Crystal; Symmetry; System; Functional; Remark; Formation energy from the elements [eV/atom]
chromium nitride Cr3N; P6322; -; PET-OMat-S (machine-learned potential); -; -0.3
Pu4Sb3P; Pm-3m; -; PBEsol; -; -0.8
molybdenum vanadium selenide MoVSe4; Pm; -; PET-OMAD-S (machine-learned potential); doubtful: it includes the strain energy of another functional's geometry; -0.7
Ca6Si2NF; Fm-3m; -; PET-MAD-S 1.6 (machine-learned potential); -; -1.2
Pt3Pd2Zn4; P-3m1; -; HSE06; doubtful: it includes the strain energy of another functional's geometry; -0.6
scheelite-type hafnium germanate; -; -; LDA; doubtful: it includes the strain energy of another functional's geometry; -3.0
tantalum telluride Ta5Te2; I4/mmm; -; rev-vdW-DF2; doubtful: it includes the strain energy of another functional's geometry; -0.1
Au3Ag2 intermetallic; P4/m; -; r2SCAN+D3(BJ)+SOC; doubtful: it includes the strain energy of another functional's geometry; -0.1
MgPt8; I4/mmm; -; PET-OMAD-S (machine-learned potential); -; -0.3
TaMo5Pt10 intermetallic; Immm; -; r2SCAN; -; -0.3
Mg3Y3Au2Cu intermetallic; P-62m; -; HSE06; doubtful: it includes the strain energy of another functional's geometry; -0.6
TaW intermetallic; R3; -; HSE06; doubtful: it includes the strain energy of another functional's geometry; 0.1
IrRb2O2F4; C2/m; -; LDA; doubtful: it includes the strain energy of another functional's geometry; -2.1
GaAlMgGeN4; Ima2; -; PET-OMAD-S (machine-learned potential); -; -0.8
Hf3S4Se2; P31m; 2D form, layer count 1; vdW-DF3-opt2; doubtful: it includes the strain energy of another functional's geometry; -1.5
Rb2AlGaSe3S; P1; -; r2SCAN-L; -; -1.2